Computed values

r2SCAN+rVV10 run on AgSb2Se6 (P-31m), (2-1-12) face finished: workfunction = 5.40 eV
r2SCAN+rVV10 run on CsSc3S5 (P21/m) finished: volume = 23.6 Å^3/atom
HSE06 run on Mg3Al4O9 (P-1) finished: static dielectric constant ε_0 = 8.7
r2SCAN run on FeGa2 (P4/mmm) finished: shear elastic modulus = 67 GPa, Young's modulus = 163 GPa
r2SCAN+rVV10 run on EuHgSn2P2 (P-3m1) finished: ΔH_f = -0.50 eV atom⁻¹
r2SCAN run on NaB4C2N3 (C2/c) finished: total magnetic moment per atom = 0.00 μ_B/atom
r2SCAN run on stillwellite-type barium borophosphate finished: total magnetic moment per atom = 0.00 μ_B/atom
r2SCAN run on Sc2B3C (P6/mmm) finished: shear elastic modulus = 221 GPa, Young's modulus = 494 GPa
r2SCAN run on In2BP3O12 (P63/m), (0001) surface finished: ionization energy = 7.48 eV
r2SCAN run on Ti4NbSe8 (P-3m1) finished: shear elastic modulus = 42 GPa, Young's modulus = 101 GPa
r2SCAN run on YInHfS4 (Cmcm) finished: ΔH_f = -1.64 eV atom⁻¹
r2SCAN+rVV10 run on KCuHfTe3 (Cmcm) finished: ΔH_f = -0.90 eV atom⁻¹
r2SCAN+rVV10 run on PbCdBr4 (P212121) finished: volume = 31.9 Å^3/atom
r2SCAN run on InSb3O6(PO4)2 (C2/m) finished: ion-clamped dielectric constant (r²SCAN) = 2.39
r2SCAN run on KMg3AsTe2 (P63/mmc) finished: calculated band gap = 2.42 eV
r2SCAN+rVV10 run on germanium (Ge) (I-43m) finished: ΔH_f = 0.11 eV atom⁻¹
r2SCAN run on LiLa2CoO6 (I4/m) finished: volume = 11.1 Å^3/atom
r2SCAN+rVV10 run on ordered Cs1.5K1.5Ba2TaO6 (F222) finished: calculated band gap = 2.61 eV
r2SCAN run on W2Os (P42/mnm) finished: ρ = 19.98 g/cc, signed distance to the hull of all other phases (positive above) = 38 meV/atom, DOS at the Fermi level = 0.64 per eV per atom
r2SCAN+rVV10 run on KNa2Mg2F7 (I4/mmm) finished: total magnetic moment per atom = 0.00 μ_B/atom
r2SCAN run on MgCo8Al7 (Pm-3m) finished: bulk elastic modulus = 187 GPa
the study of adsorption in HSE06 (starting from r2SCAN's structures) run on chalcopyrite CdSiSb2, (110) face finished: HSE06 adsorption energy of O = -0.19 eV, HSE06 adsorption energy of S = -0.44 eV, HSE06 adsorption energy difference ΔE_O* − ΔE_S* = 0.26 eV
r2SCAN run on WTeO6 (R-3) finished: volume = 12.2 Å^3/atom
r2SCAN (on a learned potential's structures, which DFT didn't relax again where its forces were small, with any size correction from that potential's own relaxations) run on HfZr2WC4 (P63/mmc), ion: Cu, by: interstitial, directions: 1 finished: migration energy E_m of Cu_i along the easiest route = 1.04 eV